First-principles data

Formula; Space group; Theory; Result
B₂AsSb; R3m, rhombohedral; PET-OMAD-S (machine-learned potential); formation enthalpy 0.23 eV atom⁻¹
LaSO; Cmce, orthorhombic; DFT-PBEsol; lowest optical phonon frequency at Γ (imaginary shown as negative) 59.46 cm⁻¹